DFT results

crystal  space group  case  functional  remark  result
Pt2Ni5  C2/m  (100) surface, 7.9 Å film  HSE06  -  magnetic moment 0.82 μB/atom
MoBaF6(11-20) slab  R-3m  film 7.5 angstroms in thickness  BEEF-vdW  doubtful: it includes the strain energy of another functional's geometry  surface energy 0.16 J/m2
IrHf4As  P4/mcc  -  r²SCAN  -  density of states within about 0.4 eV of the Fermi level 0.786 states/eV per atom
AuCa2Sr(110) slab  P4mm  film 5.3 angstroms in thickness  HSE06  -  calculated band gap 0.00 eV
Sc2SbS  Pnma  (001) surface, 6.5 Å film  GGA-PBEsol  -  density of states within about 0.2 eV of the Fermi level 1.137 states/eV per atom
RhFeNi2O6  R3  -  r²SCAN  -  lattice constant a 4.985 Å; lattice constant c 13.55 Å
Zn3Zr2Hf(101) slab  P4/mmm  film 12.4 angstroms in thickness  r2SCAN+rVV10  -  surface energy 2.29 J/m2
TaFe4Zn  F-43m  Zr substituting for Ta, 1 in 4  GAM  -  density of states within about 0.4 eV of the Fermi level 0.889 states/eV per atom; spin polarisation near the Fermi level -41.81 %; net spin moment of the cell 33.83 μB; largest spin moment on one atom 2.430 μB